DFT results

When N substituting for O (N<sub>O</sub>) in HfO<sub>2</sub> (space group Pca2<sub>1</sub>) (charge +3, at a 3-fold site of O, C1 symmetry, local vibrational mode: the highest of 2, mainly a stretch of O-N) is calculated with DFT-r2SCAN (remark: its lab check passed, but had no case like this), the ν<sub>harm</sub>(¹⁵N) − ν<sub>harm</sub>(¹⁴N) for isotopic substitution of the defect N is -19.1 cm⁻¹ and the ¹⁶O → ¹⁸O isotope shift of the harmonic frequency for an O atom 1.45 Å from the defect N atom is -13.6 cm⁻¹. When the band of the bend of OH bonded to Si (mixed with the Si-O stretch of OH bonded to Si; motion of the slab's own bonds; the higher in wavenumber of 2 such; one mode per cell) at the reacting site before the step O-HfCl3* + glycol → O-HfCl2(OCH2CH2OH)* + HCl (earlier: HfCl4 binds at O-H and loses Cl as HCl) on SiO<sub>2</sub>(101) (α-cristobalite, 4.9 single silanols/nm²) (1.6 nm² surface cell) is calculated with rev-vdW-DF2 (remark: such values missed their lab check in r2SCAN+rVV10), the harmonic normal-mode frequency is 958 cm⁻¹.